HSE gives AgCo$_{3}$Nb$_{2}$(010) (Ama2, orthorhombic) (12.4 Å film) a computed E$_{gap}$ of 0.00 eV.
GGA-PBEsol predicts that Cr$_{3}$Ti$_{2}$TaP$_{3}$ (Amm2, orthorhombic) has a V/N of 12.6 Å^3/atom.